First-principles data

Formula, Space group, System, Method, Remark, Result, experiment
Rb₂OHBr, P2₁/m, Br vacancy, r2SCAN+rVV10 with HSE06 band edges, -, (0/+) defect level above the top of the valence band 3.75 eV; (0/+) defect level below the bottom of the conduction band 1.30 eV, -
CaTe3O8, C2/c, "O vacancy, site 8f at 0.1 0.24 0.12", hybrid DFT (HSE06), "From another starting structure this defect rearranged the whole cell, so a lower form exists, its energies are upper limits, and its levels may be wrong", (0/2+) defect level above the top of the valence band 1.29 eV; (0/2+) defect level below the bottom of the conduction band 2.41 eV, -
Tb3WO6(BO3), P63, B vacancy, hybrid DFT (HSE06), 4f levels left out, (3-/-) defect level above the top of the valence band 2.79 eV; (3-/-) defect level below the bottom of the conduction band 2.07 eV, -
SnAl₄O₇, Pmn2₁, "substitutional vanadium on the Al site, on the 4b lattice site at 0.24, 0.67, 0.01", hybrid DFT (HSE06), -, (2-/-) defect level above the top of the valence band 4.36 eV; (2-/-) defect level below the bottom of the conduction band 0.31 eV, -
GeSeS, P2₁/c, substitutional Sb on the Ge site, hybrid DFT (HSE06), -, (0/+) defect level above the top of the valence band 1.30 eV; (0/+) defect level below the bottom of the conduction band 1.31 eV; (-/0) defect level above the top of the valence band 1.55 eV; (-/0) defect level below the bottom of the conduction band 1.06 eV, -
ordered In₀.₅Al₀.₅As, R3m, substitutional Mg on the Al site, r2SCAN+rVV10 with HSE06 band edges, -, (-/0) defect level above the top of the valence band 0.04 eV; (-/0) defect level below the bottom of the conduction band 1.34 eV, -
TaLuO₄, I4₁/a, Ta on the Lu site, DD-RSH-CAM, further charges may be stable, (+/2+) defect level above the top of the valence band 4.97 eV; (+/2+) defect level below the bottom of the conduction band 2.26 eV; (0/+) defect level above the top of the valence band 5.98 eV; (0/+) defect level below the bottom of the conduction band 1.25 eV, -
Al₂Ca₃P₄, C2/c, Al vacancy, r2SCAN with HSE06 band edges, further charges may be stable, (+/3+) defect level above the top of the valence band 0.11 eV; (+/3+) defect level below the bottom of the conduction band 1.82 eV; (-/+) defect level above the top of the valence band 0.58 eV; (-/+) defect level below the bottom of the conduction band 1.35 eV; (3-/-) defect level above the top of the valence band 0.97 eV; (3-/-) defect level below the bottom of the conduction band 0.95 eV, -
Ga₂SbSe₄, P4/nnc, Se vacancy, DD-RSH-CAM, -, (0/2+) defect level above the top of the valence band 1.14 eV; (0/2+) defect level below the bottom of the conduction band 1.57 eV; (2-/0) defect level above the top of the valence band 1.69 eV; (2-/0) defect level below the bottom of the conduction band 1.01 eV; (3-/2-) defect level above the top of the valence band 2.14 eV; (3-/2-) defect level below the bottom of the conduction band 0.56 eV, -
Ba3In2P4, C2/c, "In on P's site, site 8f at 0.12 0.33 0.03", hybrid DFT (HSE06), further charges may be stable, (+/4+) defect level above the top of the valence band 0.18 eV; (+/4+) defect level below the bottom of the conduction band 1.64 eV; (0/+) defect level above the top of the valence band 0.49 eV; (0/+) defect level below the bottom of the conduction band 1.33 eV; (-/0) defect level above the top of the valence band 0.81 eV; (-/0) defect level below the bottom of the conduction band 1.01 eV, -
diamond cubic Si, Fd-3m, P on Si's site, hybrid DFT (HSE06), further charges may be stable, (0/+) defect level above the top of the valence band 1.12 eV; (0/+) defect level below the bottom of the conduction band 0.03 eV, "Si (Fd-3m): defect level above the valence band 1.056 eV (for P, donor), defect level below the conduction band 44 meV (for P, donor, approximate)"
HfO₂, Pca2₁, O–Si defect pair (Oᵢ–Si_Hf), hybrid DFT (HSE06), -, (+/2+) defect level above the top of the valence band 1.09 eV; (+/2+) defect level below the bottom of the conduction band 5.00 eV; (0/+) defect level above the top of the valence band 1.20 eV; (0/+) defect level below the bottom of the conduction band 4.88 eV; (2-/0) defect level above the top of the valence band 2.33 eV; (2-/0) defect level below the bottom of the conduction band 3.76 eV, -
La₂Se₃O₉, Pnma, O interstitial, hybrid DFT (HSE06), further charges may be stable, (2-/0) defect level above the top of the valence band 2.94 eV; (2-/0) defect level below the bottom of the conduction band 2.11 eV, -
GaSe₂, P1, "substitutional I on the Se site, 1a (0.4, 0.49, 0.43)", hybrid DFT (HSE06), -, (0/+) defect level above the top of the valence band 0.70 eV; (0/+) defect level below the bottom of the conduction band 0.90 eV; (-/0) defect level above the top of the valence band 1.22 eV; (-/0) defect level below the bottom of the conduction band 0.38 eV, -
1T-HfSe₂, -, Hf vacancy, r2SCAN+rVV10 with HSE06 band edges, -, (0/2+) defect level above the top of the valence band 0.10 eV; (0/2+) defect level below the bottom of the conduction band 1.06 eV; (2-/0) defect level above the top of the valence band 0.53 eV; (2-/0) defect level below the bottom of the conduction band 0.63 eV, -
Cd₃O₂S, Cc, "substitutional Li on the Cd site, 4a (0.06, 0.4, 0.04)", r2SCAN with HSE06 band edges, -, (-/0) defect level above the top of the valence band 0.19 eV; (-/0) defect level below the bottom of the conduction band 0.95 eV, -
Ag2Ti4O9, C2/m, "F on O's site, site 4i at 0.48 0 0.14", hybrid DFT (HSE06), further charges may be stable, (0/+) defect level above the top of the valence band 2.52 eV; (0/+) defect level below the bottom of the conduction band 0.65 eV, -
BeZn₃Te₄, I4̄2m, Zn interstitial, hybrid DFT (HSE06), further charges may be stable, (+/2+) defect level above the top of the valence band 1.23 eV; (+/2+) defect level below the bottom of the conduction band 1.55 eV; (0/+) defect level above the top of the valence band 1.48 eV; (0/+) defect level below the bottom of the conduction band 1.31 eV; (2-/0) defect level above the top of the valence band 2.46 eV; (2-/0) defect level below the bottom of the conduction band 0.33 eV, -
CdAg₂SiTe₄, I4̄2m, substitutional Li on the Cd site, hybrid DFT (HSE06), -, (-/0) defect level above the top of the valence band 0.04 eV; (-/0) defect level below the bottom of the conduction band 1.07 eV, -
Zn₂HgS₃, Fdd2, H interstitial, DD-RSH-CAM, further charges may be stable, (-/+) defect level above the top of the valence band 2.50 eV; (-/+) defect level below the bottom of the conduction band 0.10 eV, -
calcite-type ZnCO₃, -, Li interstitial, hybrid DFT (HSE06), further charges may be stable, (0/+) defect level above the top of the valence band 4.64 eV; (0/+) defect level below the bottom of the conduction band 1.19 eV, -
Ba3MgSb2O9, P63/mmc, "N on O's site, site 6h at 0.52 0.04 0.25", r2SCAN with HSE06 band edges, -, (0/+) defect level above the top of the valence band 0.63 eV; (0/+) defect level below the bottom of the conduction band 4.19 eV; (-/0) defect level above the top of the valence band 2.13 eV; (-/0) defect level below the bottom of the conduction band 2.69 eV, -
Zn₂GeSiP₄, I4̄, Ge vacancy, r2SCAN with HSE06 band edges, further charges may be stable, (+/2+) defect level above the top of the valence band 0.42 eV; (+/2+) defect level below the bottom of the conduction band 1.47 eV; (0/+) defect level above the top of the valence band 0.75 eV; (0/+) defect level below the bottom of the conduction band 1.14 eV; (3-/0) defect level above the top of the valence band 1.63 eV; (3-/0) defect level below the bottom of the conduction band 0.26 eV, -
TmRbO₂, R3̄m, Tm vacancy, r2SCAN with HSE06 band edges, 4f levels left out, (3-/2-) defect level above the top of the valence band 2.08 eV; (3-/2-) defect level below the bottom of the conduction band 3.07 eV, -
ordered Sr₀.₅Ca₀.₅F₂, R3̄m, "substitutional S on the F site, crystallographic site 6c, frac. coords. [0, 0, 0.13]", r2SCAN with HSE06 band edges, further charges may be stable, (2+/3+) defect level above the top of the valence band 2.04 eV; (2+/3+) defect level below the bottom of the conduction band 7.00 eV; (+/2+) defect level above the top of the valence band 2.76 eV; (+/2+) defect level below the bottom of the conduction band 6.28 eV; (0/+) defect level above the top of the valence band 3.79 eV; (0/+) defect level below the bottom of the conduction band 5.25 eV, -
Li₃SbO₄, P2/c, Li on the Sb site, DD-RSH-CAM, -, (4-/2-) defect level above the top of the valence band 4.63 eV; (4-/2-) defect level below the bottom of the conduction band 2.43 eV, -
baddeleyite (ZrO₂), -, H–F defect pair (Hᵢ–F_O), hybrid DFT (HSE06), -, (0/2+) defect level above the top of the valence band 3.77 eV; (0/2+) defect level below the bottom of the conduction band 1.44 eV, -
ordered Sn₀.₈₇₅Ge₀.₁₂₅O₂, Immm, "substitutional Al on the Sn site, 2a (0, 0, 0)", hybrid DFT (HSE06), further charges may be stable, (0/+) defect level above the top of the valence band 0.28 eV; (0/+) defect level below the bottom of the conduction band 2.55 eV; (-/0) defect level above the top of the valence band 0.63 eV; (-/0) defect level below the bottom of the conduction band 2.21 eV, -
Ga7AlAs8, F-43m, As on Al's site, hybrid DFT (HSE06), further charges may be stable, (+/2+) defect level above the top of the valence band 0.53 eV; (+/2+) defect level below the bottom of the conduction band 0.93 eV; (0/+) defect level above the top of the valence band 0.94 eV; (0/+) defect level below the bottom of the conduction band 0.52 eV, -
Ag2InAlO4, P-3m1, "O vacancy, site 2d at 1/3 2/3 0.09", DD-RSH-CAM, further charges may be stable, (+/2+) defect level above the top of the valence band 0.83 eV; (+/2+) defect level below the bottom of the conduction band 1.93 eV; (0/+) defect level above the top of the valence band 1.38 eV; (0/+) defect level below the bottom of the conduction band 1.38 eV, -
K₃B₆O₁₀Br, R3m, "substitutional Si on the B site, on the 9b lattice site at 0.25, 0.75, 0.34", hybrid DFT (HSE06), -, (-/+) defect level above the top of the valence band 5.06 eV; (-/+) defect level below the bottom of the conduction band 1.59 eV, -
MgSeO4, Cmcm, "S on O's site, site 8f at 0 0.24 0.04", r2SCAN with HSE06 band edges, -, (0/+) defect level above the top of the valence band 3.37 eV; (0/+) defect level below the bottom of the conduction band 1.97 eV, -